Calculated properties

At the HSEsol level, BaPtZn$_{2}$Sn (I4mm) shows a density of states within about 0.2 eV of the Fermi level of 0.380 states/eV per atom. According to DFT-PBEsol, MgHfRuRh (F$\bar{4}$3m) (remark: without LO-TO splitting) has a highest zone-center phonon of 308 cm⁻¹. At the r²SCAN+D3(BJ) level, 1T-SnSe2 (P-3m1) (at 1 GPa) (remark: without LO-TO splitting) shows a highest zone-center phonon of 252 cm⁻¹. At the PET-OMat-S (machine-learned potential) level, TaCrMn (Imma) shows a shear modulus (Hill average) of 65.28 GPa, a Young's modulus (Hill average) of 178.4 GPa, a Poisson's ratio (Hill average) of 0.366, a longitudinal speed of sound in a polycrystal of 5.120 km/s, a transverse speed of sound in a polycrystal of 2.353 km/s and an elastic Debye temperature of 331.4 K.